4H-silicon carbide (No. 186), Ti_i, total magnetization (μB): 1 for q = +3, 2 for q = +2
functional: DD-r2SCAN
remark: such values missed their lab check
emission width at 0 K (electron capture at charge +3): 0.41 eV

monoclinic hafnium oxide, S_O, O site with Hf coordination number 3 and average bond distance 2.08 Å, supercell moment 0 μB for charge 0, 1 μB for charge -1
functional: HSE06
remark: the host also self-traps holes; such values missed their lab check
emission width at 0 K (hole capture at charge -1): 0.50 eV

diamond cubic silicon (No. 227), nearest-neighbor B_Si–In_Si pair, total magnetization (μB): 1 for q = -1, 0 for q = -2
functional: HSE06
remark: the pair isn't bound at some charges; such values missed their lab check
emission width at 0 K (electron capture at charge -1): 0.16 eV
emission width at 0 K (hole capture at charge -2): 0.13 eV

β-Si3N4 (P63/m), interstitial Au, net spin 1 μB at charge -2 and 0 μB at charge -3
functional: r2SCAN
remark: one charge is never the lowest (negative U); such values missed their lab check
emission width at 0 K (hole capture at charge -3): 0.63 eV